First-principles data

At the r²SCAN level, the Nb_Al defect in YAG (yttrium aluminum garnet) (Ia-3d, cubic) (16a site, CN = 6 (O), d_avg = 1.92 Å) shows a Bader charge of the Nb atom in charge state +2 of 2.94 e, a Bader charge of the Nb atom in charge state +1 of 2.52 e, a Bader charge of the Nb atom in charge state 0 of 2.05 e, a Bader charge of the Nb atom in charge state -1 of 1.69 e and a Bader charge of the Nb atom in charge state -2 of 1.45 e.